Simulation summary

HSE06 run on SrAuSb (P-6m2) finished: electronic density of states near the Fermi level (within about 0.2 eV) = 0.107 states/eV per atom
r2SCAN+SOC run on Mo5Ir (Cmmm, orthorhombic) finished: electronic density of states near the Fermi level (within about 0.2 eV) = 1.038 states/eV per atom
vdW-DF3-opt2 run on Hf4PdGa (I422, tetragonal) finished: electronic density of states near the Fermi level (within about 0.2 eV) = 0.983 states/eV per atom
r2SCAN+SOC run on W2CuRh (Pmm2, orthorhombic) finished: electronic density of states near the Fermi level (within about 0.2 eV) = 0.623 states/eV per atom, mean carrier speed at the Fermi energy = 4.254 10⁵ m/s
GFN1-xTB (tight binding) run on Ge5C3 (Cm, monoclinic) finished: electronic density of states near the Fermi level (within about 0.2 eV) = 0.160 states/eV per atom, G_VRH = 37.23 GPa, Young's modulus E in the Hill approximation = 99.10 GPa, Hill-averaged Poisson ratio = 0.331, polycrystalline longitudinal sound velocity = 5.245 km s⁻¹, shear sound speed (polycrystalline) = 2.637 km s⁻¹
SCAN+rVV10 run on GeSbSe3 (R3m, rhombohedral), on the lattice of GeSbTe3 finished: electronic density of states near the Fermi level (within about 0.2 eV) = 0.845 states/eV per atom
r²SCAN run on In2Ga2P3Sb (R3m) finished: electronic density of states near the Fermi level (within about 0.2 eV) = 0.021 states/eV per atom
PBEsol run on Ta2CoAl3 (R-3m, rhombohedral), at 10 GPa finished: electronic density of states near the Fermi level (within about 0.2 eV) = 0.745 states/eV per atom, directionally averaged bare plasma frequency = 3.783 eV, in-plane Drude plasma frequency = 3.729 eV, ω_p ∥ c = 3.890 eV, bulk resistivity × MFP, directional mean = 12.05 10⁻¹⁶ Ω m², in-plane ρ_0 × λ (⊥ c) = 12.70 10⁻¹⁶ Ω m²
LDA run on Ir3Cu (R-3m, rhombohedral) finished: electronic density of states near the Fermi level (within about 0.2 eV) = 0.764 states/eV per atom, mean carrier speed at the Fermi energy = 5.766 10⁵ m/s
r²SCAN run on IrPt4 (I4/m, tetragonal), +1% uniaxial strain along [110] finished: electronic density of states near the Fermi level (within about 0.2 eV) = 1.463 states/eV per atom, elastic strain energy = 1.043 meV/atom, uniaxial stress (+ tensile, − compressive) = 2.102 GPa
mBEEF run on CaAl3Ge (Cm, monoclinic), on the lattice of CaGa3Ge finished: electronic density of states near the Fermi level (within about 0.2 eV) = 0.268 states/eV per atom
HSE06 run on BaTaP2 (R-3m, rhombohedral) finished: electronic density of states near the Fermi level (within about 0.2 eV) = 0.469 states/eV per atom, mean carrier speed at the Fermi energy = 5.144 10⁵ m/s, G_VRH = 54.86 GPa, Young's modulus E in the Hill approximation = 137.4 GPa, elastic tensor component C11 = 150.1 GPa, elastic tensor component C12 = 47.51 GPa
r2SCAN+SOC run on Zr4CN2 (I4/mmm, tetragonal) finished: electronic density of states near the Fermi level (within about 0.2 eV) = 0.494 states/eV per atom
PBEsol run on LuIr2Al3 (P6/mmm, hexagonal) finished: electronic density of states near the Fermi level (within about 0.2 eV) = 0.558 states/eV per atom, G_VRH = 83.05 GPa, Young's modulus E in the Hill approximation = 212.0 GPa, elastic tensor component C11 = 242.0 GPa, elastic tensor component C12 = 97.01 GPa, elastic tensor component C13 = 100.9 GPa
LDA run on RuIrNiAl3 (P3m1) finished: electronic density of states near the Fermi level (within about 0.2 eV) = 0.438 states/eV per atom
SG4 run on Pt6AuSb (Fm-3m, cubic) finished: electronic density of states near the Fermi level (within about 0.2 eV) = 0.853 states/eV per atom, G_VRH = 47.70 GPa, Young's modulus E in the Hill approximation = 134.4 GPa, elastic tensor component C11 = 286.7 GPa, elastic tensor component C12 = 225.9 GPa, elastic tensor component C44 = 64.57 GPa
LDA run on TiCo2In (Fm-3m, cubic), on the lattice of HfCo2In finished: electronic density of states near the Fermi level (within about 0.2 eV) = 0.615 states/eV per atom, mean carrier speed at the Fermi energy = 2.803 10⁵ m/s, spin polarisation of the electronic states near the Fermi level = 47.27 %, max. atomic spin moment m_s = 0.605 μB
r2SCAN+SOC run on Mn2CSb (P6_3/mmc, hexagonal), on the lattice of Nb2CSb finished: electronic density of states near the Fermi level (within about 0.2 eV) = 0.735 states/eV per atom, max. atomic spin moment m_s = 3.700 μB, largest single-atom μ_orb (magnitude) = 0.007 μB
WC run on CoSi (Immm, orthorhombic) finished: electronic density of states near the Fermi level (within about 0.2 eV) = 0.563 states/eV per atom, mean carrier speed at the Fermi energy = 2.879 10⁵ m/s
PBEsol run on TiHfCN (P4mm, tetragonal) finished: electronic density of states near the Fermi level (within about 0.2 eV) = 0.253 states/eV per atom, G_VRH = 198.8 GPa, Young's modulus E in the Hill approximation = 477.2 GPa, elastic tensor component C11 = 527.5 GPa, elastic tensor component C12 = 169.7 GPa, elastic tensor component C13 = 106.2 GPa
HSEsol run on Fe2Co3Sn (P-3m1, trigonal), on the lattice of Fe2Co3Ge finished: electronic density of states near the Fermi level (within about 0.2 eV) = 0.107 states/eV per atom, spin polarisation of the electronic states near the Fermi level = 99.96 %, max. atomic spin moment m_s = 3.298 μB
LDA run on Sc2SeTe (R3m) finished: electronic density of states near the Fermi level (within about 0.2 eV) = 0.666 states/eV per atom, mean carrier speed at the Fermi energy = 2.953 10⁵ m/s
r²SCAN run on Eu2HfZrP4 (P2/m, monoclinic) (remark: not the ground state) finished: electronic density of states near the Fermi level (within about 0.2 eV) = 1.257 states/eV per atom, spin polarisation of the electronic states near the Fermi level = 88.93 %, G_VRH = 63.07 GPa, Young's modulus E in the Hill approximation = 153.0 GPa, max. atomic spin moment m_s = 6.690 μB, Hill-averaged Poisson ratio = 0.213
HSE06 run on NiPtBi2 (P-3m1) finished: electronic density of states near the Fermi level (within about 0.2 eV) = 0.468 states/eV per atom, mean carrier speed at the Fermi energy = 8.517 10⁵ m/s, G_VRH = 35.32 GPa, Young's modulus E in the Hill approximation = 95.70 GPa, elastic tensor component C11 = 149.3 GPa, elastic tensor component C12 = 83.21 GPa